Rb2InBiBr6 (space group R3) was studied in HSE, where its volumetric mass density equals 3.906 g/cm^3, its mean nearest-neighbour distance equals 3.031 Å, its lattice parameter a equals 8.279 Å, its lattice parameter c equals 20.93 Å and its average distance between each Br atom and its closest neighbour equals 2.875 Å.
Within r²SCAN, Ti3MgN2 (space group P63/mmc) is found to have a volumetric mass density of 4.198 g/cm^3, a mean nearest-neighbour distance of 2.226 Å, a lattice parameter a of 3.054 Å, a lattice parameter c of 19.19 Å and a mean distance between the magnesium site and the 12 closest atoms of 3.070 Å.
BaSrGe4As4 (space group P2/m) was studied in r²SCAN+rVV10, where its volumetric mass density equals 5.532 g/cm^3, its mean nearest-neighbour distance equals 2.720 Å, its lattice parameter a equals 6.973 Å, its unit-cell parameter b equals 4.034 Å, its lattice parameter c equals 9.000 Å and its β (conventional cell) equals 104.9 degrees.
Within r²SCAN, CsHS (space group P2_1/m) is found to have a volumetric mass density of 2.950 g/cm^3, a mean nearest-neighbour distance of 1.973 Å, a lattice parameter a of 4.877 Å, a unit-cell parameter b of 5.395 Å, a lattice parameter c of 7.265 Å and a β (conventional cell) of 102.2 degrees.
CuIrGa2 (space group Fm-3m) was studied in GGA-PBEsol, where its volumetric mass density equals 12.05 g/cm^3, its mean nearest-neighbour distance equals 2.605 Å, its lattice parameter a equals 6.016 Å and its mean distance between the copper site and the 8 closest atoms equals 2.605 Å.
VPtGa (space group F-43m) was studied in r²SCAN, where its volumetric mass density equals 10.48 g/cm^3, its mean nearest-neighbour distance equals 2.532 Å, its lattice parameter a equals 5.848 Å and its mean distance between the vanadium site and the 4 closest atoms equals 2.532 Å.
spinel CdAl2O4 (space group Fd-3m) was studied in r²SCAN, where its volumetric mass density equals 5.208 g/cm^3, its mean nearest-neighbour distance equals 1.964 Å, its lattice parameter a equals 8.376 Å and its mean distance between the aluminum site and the 6 closest atoms equals 1.940 Å.
Al4P2AsSb (space group P3m1) was studied in r²SCAN, where its volumetric mass density equals 3.285 g/cm^3, its mean nearest-neighbour distance equals 2.427 Å, its lattice parameter a equals 4.017 Å, its lattice parameter c equals 13.26 Å and its mean distance between the aluminum site and the 4 closest atoms equals 2.472 Å.
Al4P3Sb (space group P3m1) was studied in r²SCAN, where its volumetric mass density equals 2.968 g/cm^3, its mean nearest-neighbour distance equals 2.408 Å, its lattice parameter a equals 3.981 Å, its lattice parameter c equals 13.15 Å and its mean distance between the aluminum site and the 4 closest atoms equals 2.451 Å.
SrAgZn (space group Imm2) was studied in r²SCAN, where its volumetric mass density equals 5.879 g/cm^3, its mean nearest-neighbour distance equals 2.907 Å, its lattice parameter a equals 4.742 Å, its unit-cell parameter b equals 7.849 Å, its lattice parameter c equals 7.919 Å and its mean distance between the zinc site and the 4 closest atoms equals 2.772 Å.
Within r²SCAN, Ga2PBi (space group I-42d) is found to have a volumetric mass density of 6.219 g/cm^3, a mean nearest-neighbour distance of 2.472 Å, a lattice parameter a of 5.903 Å, a lattice parameter c of 11.63 Å and a mean distance between the gallium site and the 4 closest atoms of 2.554 Å.
Nb2VAu (space group P4/mmm) was studied in r²SCAN, where its volumetric mass density equals 10.77 g/cm^3, its mean nearest-neighbour distance equals 2.748 Å, its lattice parameter a equals 3.241 Å, its lattice parameter c equals 6.368 Å and its mean distance between the niobium site and the 14 closest atoms equals 2.977 Å.
Ti2NbAu (space group P4/mmm) was studied in r²SCAN, where its volumetric mass density equals 9.422 g/cm^3, its mean nearest-neighbour distance equals 2.792 Å, its lattice parameter a equals 3.270 Å, its lattice parameter c equals 6.356 Å and its mean distance between the titanium site and the 14 closest atoms equals 2.992 Å.
Within r²SCAN, RbLi2BiBr6 (space group R-3) is found to have a volumetric mass density of 3.705 g/cm^3, a mean nearest-neighbour distance of 2.820 Å, a lattice parameter a of 7.004 Å, a lattice parameter c of 24.93 Å and a mean nearest-neighbour (NN) distance of bromine for a coordination number of 3 of 2.812 Å.
Y2Co2Te (space group P-6m2) was studied in GGA-PBEsol, where its volumetric mass density equals 6.682 g/cm^3, its mean nearest-neighbour distance equals 2.687 Å, its lattice parameter a equals 3.914 Å, its lattice parameter c equals 7.931 Å and its mean distance between the cobalt site and the 3 closest atoms equals 2.260 Å.
Within r²SCAN, K2Cd2SSe2 (space group C2/m) is found to have a volumetric mass density of 3.922 g/cm^3, a mean nearest-neighbour distance of 2.723 Å, a lattice parameter a of 14.42 Å, a unit-cell parameter b of 4.326 Å, a lattice parameter c of 7.964 Å and a β (conventional cell) of 122.8 degrees.